First-principles data

Within r2SCAN+rVV10, PtSeS (P2$_{1}$/m) (evaluated at temperature T = 600 K) is found to have a frequency below which heat is carried in 100 nm grains (50%) of 81 cm-1 and a frequency below which heat is carried in 100 nm grains (90%) of 136 cm-1.